DFT results

Compound & Symmetry & Case & Theory & Average displacement of first-nearest-neighbor atoms away from the defect site [Å] & Largest displacement of a host atom [Å] \\
\hline
rhombohedral ordered Mg$_{0.5}$Zn$_{0.5}$O & R3m, #160 & neutral Mg vacancy (VMg), periodic cell with 28 atoms & GGA-PBE & 0.244 & 0.252 \\
cubic Ca$_{3}$PbF$_{8}$ & Pm$\bar{3}$m, #221 & neutral Pb-on-Ca antisite defect (PbCa), periodic cell with 24 atoms & GGA-PBE & 0.108 & 0.110 \\
SnPbSi4Ge6 & Pm & neutral Ge vacancy (site 6 of 6), 24-atom cell & GGA-PBE & -0.276 & 0.640 \\
cubic MoIr$_{3}$ & Pm$\bar{3}$m, #221 & neutral Ir vacancy (VIr), periodic cell with 32 atoms & GGA-PBEsol & -0.040 & 0.117 \\